DFT results

ordered Ga$_{0.5}$Al$_{0.5}$N in R3m, No. 160, +0.5% uniaxial strain along [1-100]
functional: PBEsol on HSE06 bands+SOC
mean mobility of electrons over crystal directions at 300 K: 1358 cm²/(V s)
longitudinal electron mobility (parallel to stress, 300 K): 1350 cm²/(V s)
average electron mobility perpendicular to the stress at 300 K: 1362 cm²/(V s)
hole mobility at 300 K averaged over x, y and z: 69.95 cm²/(V s)
hole mobility along the stress direction at 300 K: 61.28 cm²/(V s)
300 K mobility of holes averaged over directions perpendicular to the stress: 74.28 cm²/(V s)
observed: Ga0.5Al0.5N (alloy, P63mc): electron mobility = 74 cm²/(V s) (film, 4.4e+18 carriers per cm³, n-type, Si-In co-doped); Ga0.5Al0.5N (alloy, wurtzite, P63mc): hole mobility = 2.7 cm²/(V s) (film, 2.2e+17 carriers per cm³, p-type, Mg-doped, on AlN/sapphire template)

ordered In$_{0.5}$Ga$_{0.5}$N in P$\bar{4}$m2, No. 115, -1% biaxial strain in the (110) plane
functional: PBEsol on HSE06 bands+SOC
mean mobility of electrons over crystal directions at 300 K: 2715 cm²/(V s)
average in-plane electron mobility at 300 K (strain plane): 2692 cm²/(V s)
electron mobility perpendicular to the strained plane at 300 K: 2762 cm²/(V s)
hole mobility at 300 K averaged over x, y and z: 162.4 cm²/(V s)
mean μ$_{p}$ within the strained plane at T = 300 K: 183.1 cm²/(V s)
component of the hole mobility tensor normal to the strained plane at 300 K: 120.9 cm²/(V s)

BN in F$\bar{4}$3m, No. 216
functional: PBEsol on HSE06 bands+SOC
mean mobility of electrons over crystal directions at 300 K: 1140 cm²/(V s)
hole mobility at 300 K averaged over x, y and z: 343.5 cm²/(V s)
observed: electron mobility = 200 cm²/(V s) (cubic, 300 K), hole mobility = 500 cm²/(V s) (cubic, 300 K, p-type, acceptor concentration 5e18 cm-3)

alpha-MgH2 in P42/mnm
functional: PBEsol on HSE06 bands+SOC
mean mobility of electrons over crystal directions at 300 K: 170.1 cm²/(V s)
mobility of electrons within the basal plane at T = 300 K: 162.6 cm²/(V s)
c-axis component of the electron mobility tensor at 300 K: 185.2 cm²/(V s)

antifluorite Li$_{2}$S in Fm$\bar{3}$m, No. 225, +1.5% biaxial strain in the (110) plane
functional: PBEsol on HSE06 bands+SOC
mean mobility of electrons over crystal directions at 300 K: 120.4 cm²/(V s)
average in-plane electron mobility at 300 K (strain plane): 122.9 cm²/(V s)
electron mobility perpendicular to the strained plane at 300 K: 115.3 cm²/(V s)

AlSb in F$\bar{4}$3m, No. 216
functional: PBEsol on HSE06 bands+SOC
mean mobility of electrons over crystal directions at 300 K: 344.6 cm²/(V s)
hole mobility at 300 K averaged over x, y and z: 463.4 cm²/(V s)
observed: electron mobility = 200 cm²/(V s) (ZnS type), hole mobility = 420 cm²/(V s) (ZnS type)

ScAlN2 in P3m1, +2.4% biaxial strain in the (0001) plane
functional: PBEsol on HSE06 bands+SOC
mean mobility of electrons over crystal directions at 300 K: 251.7 cm²/(V s)
average in-plane electron mobility at 300 K (strain plane): 316.3 cm²/(V s)
electron mobility perpendicular to the strained plane at 300 K: 122.4 cm²/(V s)
hole mobility at 300 K averaged over x, y and z: 19.85 cm²/(V s)
mean μ$_{p}$ within the strained plane at T = 300 K: 9.897 cm²/(V s)
component of the hole mobility tensor normal to the strained plane at 300 K: 39.76 cm²/(V s)

ZnSiN$_{2}$ in R$\bar{3}$m, No. 166, -1.5% uniaxial strain along [1-100]
functional: PBEsol on HSE06 bands+SOC
mean mobility of electrons over crystal directions at 300 K: 137.9 cm²/(V s)
longitudinal electron mobility (parallel to stress, 300 K): 119.7 cm²/(V s)
average electron mobility perpendicular to the stress at 300 K: 147.0 cm²/(V s)

stishovite (SiO$_{2}$), +2% uniaxial strain along [100]
functional: PBEsol on HSE06 bands+SOC
mean mobility of electrons over crystal directions at 300 K: 359.2 cm²/(V s)
longitudinal electron mobility (parallel to stress, 300 K): 345.3 cm²/(V s)
average electron mobility perpendicular to the stress at 300 K: 366.2 cm²/(V s)
observed: unstrained SiO2 (phase not stated): electron mobility = 20 cm²/(V s) (300 K)

AlBN2 in P3m1, -1.2% biaxial strain in the (10-10) plane
functional: PBEsol on HSE06 bands+SOC
mean mobility of electrons over crystal directions at 300 K: 132.6 cm²/(V s)
average in-plane electron mobility at 300 K (strain plane): 154.5 cm²/(V s)
electron mobility perpendicular to the strained plane at 300 K: 88.75 cm²/(V s)

rock-salt CaSe
functional: PBEsol on HSE06 bands+SOC
mean mobility of electrons over crystal directions at 300 K: 75.36 cm²/(V s)
hole mobility at 300 K averaged over x, y and z: 45.15 cm²/(V s)

BeCdSSe in P3m1, -2.25% biaxial strain in the (0001) plane
functional: PBEsol on HSE06 bands+SOC
mean mobility of electrons over crystal directions at 300 K: 382.2 cm²/(V s)
average in-plane electron mobility at 300 K (strain plane): 297.6 cm²/(V s)
electron mobility perpendicular to the strained plane at 300 K: 551.3 cm²/(V s)
hole mobility at 300 K averaged over x, y and z: 76.78 cm²/(V s)
mean μ$_{p}$ within the strained plane at T = 300 K: 99.58 cm²/(V s)
component of the hole mobility tensor normal to the strained plane at 300 K: 31.17 cm²/(V s)

c-BAs, at 2.5 GPa
functional: PBEsol on HSE06 bands+SOC
mean mobility of electrons over crystal directions at 300 K: 1390 cm²/(V s)
hole mobility at 300 K averaged over x, y and z: 2128 cm²/(V s)

MgGeN2 in R-3m, +1.5% biaxial strain in the (0001) plane
functional: PBEsol on HSE06 bands+SOC
mean mobility of electrons over crystal directions at 300 K: 344.4 cm²/(V s)
average in-plane electron mobility at 300 K (strain plane): 390.7 cm²/(V s)
electron mobility perpendicular to the strained plane at 300 K: 251.8 cm²/(V s)

GaBPSb in P3m1, No. 156
functional: PBEsol on HSE06 bands+SOC
mean mobility of electrons over crystal directions at 300 K: 169.6 cm²/(V s)
mobility of electrons within the basal plane at T = 300 K: 176.7 cm²/(V s)
c-axis component of the electron mobility tensor at 300 K: 155.4 cm²/(V s)
average in-plane electron mobility at 300 K (strain plane): 176.7 cm²/(V s)
electron mobility perpendicular to the strained plane at 300 K: 155.4 cm²/(V s)
hole mobility at 300 K averaged over x, y and z: 1832 cm²/(V s)

GaBP2 in P-4m2, +3% biaxial strain in the (001) plane
functional: PBEsol on HSE06 bands+SOC
remark: doubtful
mean mobility of electrons over crystal directions at 300 K: 326.4 cm²/(V s)
average in-plane electron mobility at 300 K (strain plane): 452.8 cm²/(V s)
electron mobility perpendicular to the strained plane at 300 K: 73.73 cm²/(V s)
component of the hole mobility tensor normal to the strained plane at 300 K: 614.5 cm²/(V s)